Crystal  Symmetry  Case  Method  Remark  Result
cadmium mercury zinc telluride (CdHgZn₂Te₄)  No. 8  uniaxial [100] strain of +1%  r²SCAN  -  E_strain 0.608 meV per atom; applied uniaxial stress (σ > 0 for tension) 0.615 GPa
MgSc2Pd3  P4/mmm  +1.2% uniaxial strain along [110]  PBEsol  -  E_strain 1.027 meV per atom; applied uniaxial stress (σ > 0 for tension) 1.570 GPa
thortveitite-type Sc2Ge2O7  C2/m  +3% biaxial strain in the (100) plane  PBEsol  -  E_strain 11.71 meV per atom; mean in-plane stress (negative in compression) 4.849 GPa
Zr-Co-Ni compound Zr₂CoNi  No. 11  +1% biaxial strain in (001), no Poisson relaxation  EAM (force field)  doubtful: it relaxed to a cell whose proportions differ from the given one's by over 8%  E_strain 2.749 meV per atom; mean in-plane stress (negative in compression) 2.690 GPa